Computed values

the bond-breaking step CH$_{3}$CH$_{2}$I* → C$_{2}$H$_{5}$* + iodine adatom on molybdenum (110) with a preadsorbed N(CH$_{3}$)$_{2}$ density of 4.5 nm⁻² (1.12 nm² cell) was studied in harmonic transition-state theory on r2SCAN+rVV10//rev-vdW-DF2 (remark: the same calculation in rev-vdW-DF2 missed its lab check on clean surfaces' barriers; the layer rearranges into a higher form than its reference, and a lower one may exist; the barrier may be too low, as DFT didn't follow the whole path), where its log10 of the reverse rate constant in s⁻¹ at 300 °C, per site at unit coverages equals -2.6.
dissociation of adsorbed Ru(1,3-cyclohexadiene)(CO)$_{3}$ into Ru(cyclo[CH$_{2}$CHCHCHCHCH])(CO)$_{3}$* and H* over Ru(10$\bar{1}$5) at a precoverage of 5.9 CO per nm² (1.69 nm² cell, chd: 1,3-cyclohexadiene) was studied in harmonic transition-state theory on RPBE//rev-vdW-DF2 (remark: an adsorbate's ring lies on the surface, and has nearly left its metal; an adsorbed state may be short-lived; the barrier may be far too high, as the path may not begin at the reactant's lowest pose), where its log10 of the reverse rate constant in s⁻¹ at 300 °C, per site at unit coverages equals -9.3.
the reaction CH3OH* → CH2OH* + H* on Ir(111) precovered with 9.7 O per nm² (1.03 nm² cell) was studied in harmonic transition-state theory on RPBE//rev-vdW-DF2 (remark: the layer rearranges into a higher form than its reference, and a lower one may exist; the barrier may be too high, as the path starts above the reactants' lowest state; the search may have missed a lower arrangement of the layer), where its log10 of the reverse rate constant in s⁻¹ at 300 °C, per site at unit coverages equals 8.6.